Calculated properties

## diamond cubic Si (space group Fd-3m), Au on Si's site next to Sb on Si's site, charge 0, spin 1, about C3v symmetry
PBEsol on HSE06 geometries results
remark: the ground state is unsure
total spin-up minus spin-down population of the Au atoms: 0.31 electrons
total spin-up minus spin-down population of the Sb atoms: 0.02 electrons
total spin-up minus spin-down population of the Si atoms: 1.67 electrons